First-principles data

According to LDA, SnGeTe₂ (Pmn2₁) (at a pressure of 1 GPa) has a DOS(E_F) of 0.058 states/eV per atom.
At the rev-vdW-DF2 level, cobalt ditelluride (P-3m1) shows a DOS(E_F) of 0.497 states/eV per atom, an average v_F of 5.840 10⁵ m/s and a ΔE relative to Pnnm of -22.58 meV per atom.
At the PBE level, Pb₂NbZrO₆ (P4/mmm) shows a DOS(E_F) of 0.392 states/eV per atom.
According to optB86b-vdW, rock-salt tantalum(IV) carbide (Fm-3m) has a DOS(E_F) of 0.322 states/eV per atom and an average v_F of 9.504 10⁵ m/s.
At the WC level, Sr2ZrVO6 (P4/mmm) shows a DOS(E_F) of 0.258 states/eV per atom, a spin polarization near E_F of 99.98 % and a maximum atom-resolved spin moment of 0.921 μ_B.
At the SCAN level, PtMoSe3Te (P3m1) shows a DOS(E_F) of 0.417 states/eV per atom.
According to PBE, NbVO₄ (Cmmm) has a DOS(E_F) of 0.513 states/eV per atom, a spin polarization near E_F of 82.11 % and a maximum atom-resolved spin moment of 1.599 μ_B.
At the r2SCAN level, PbVCO (P3m1) (+2.25% shear strain between [1-100] and [0001]) shows a DOS(E_F) of 0.170 states/eV per atom and an average v_F of 6.236 10⁵ m/s.
At the WC level, Ta₂VC₂ (R-3m) shows a DOS(E_F) of 0.338 states/eV per atom.
At the SCAN level, HgCuTa₂O₆ (R32) shows a DOS(E_F) of 0.158 states/eV per atom.
At the PBE level, Pb₂CGe (R3m) shows a DOS(E_F) of 0.294 states/eV per atom, a G_Hill of 20.68 GPa, a polycrystalline Young's modulus (Hill) of 54.15 GPa, an elastic stiffness constant C11 of 74.99 GPa, an elastic stiffness constant C12 of 34.64 GPa and an elastic stiffness constant C13 of 29.74 GPa.
According to PBEsol, Sr₂RuTiO₆ (I4/m) has a DOS(E_F) of 0.249 states/eV per atom and a maximum atom-resolved spin moment of 1.328 μ_B.
According to WC, infinite-layer CaCoO₂ (P4/mmm) has a DOS(E_F) of 0.751 states/eV per atom, an average v_F of 2.865 10⁵ m/s, a spin polarization near E_F of -75.00 % and a maximum atom-resolved spin moment of 1.761 μ_B.
According to r2SCAN+rVV10, HfZr₃N₄ (P4/mmm) has a DOS(E_F) of 0.303 states/eV per atom.
At the rVV10 level, Cd₄S₂TeSe (P4mm) shows a DOS(E_F) of 0.126 states/eV per atom.
At the PBE level, Ni2Ag3Cu2Ga (Pmmm) (-1% biaxial strain in the (001) plane) shows a DOS(E_F) of 0.306 states/eV per atom and a strain-induced change in total energy of 1.001 meV per atom.